| formula | case | theory | remark | energy change on moving Y from the middle of the film to this layer (negative if favorable) [eV per Y] |
|---|---|---|---|---|
| isolated slab with 6 metal-atom layers built from bulk ferroelectric Pca21 HfO$_{2}$ in the (001) orientation | polar axis c, 1×2 cell, with 2 × (OH⁻ added on the positive face and H⁺ added on the negative face), doped with 1 Y for Hf and 1 interstitial H per 52 Å² cell, dopants in the outermost cation layer at the polarization's positive face | r2SCAN on r2SCAN+rVV10 geometries | the same calculation in r2SCAN+rVV10 missed its lab check; includes a lasting rearrangement of the host with the dopants in the middle | -1.274 |